Simulation summary

According to GGA-PBEsol, Ru2Co3Au3 (P4mm) (+2% uniaxial strain along [100], other dimensions held) has a density of states N(E) averaged over approximately EF ± 0.2 eV of 1.173 states/eV per atom, a DOS spin polarization near EF of -32.56 %, a largest atomic spin magnetic moment of 1.791 μ_B, an E_strain of 3.995 meV atom⁻¹ and a uniaxial stress (tension positive) of 4.841 GPa.
According to MACE-MPA-0 (machine-learned potential), Fe4Co3Pd (Cmmm) has a shear modulus (VRH average) of 77.76 GPa, a Hill Young's modulus EH of 205.7 GPa, a Poisson's ratio (Voigt–Reuss–Hill average) of 0.322, a vL (polycrystal) of 5.882 km/s, a transverse wave speed cT in a polycrystalline solid of 3.012 km/s and a θD^el of 435.6 K.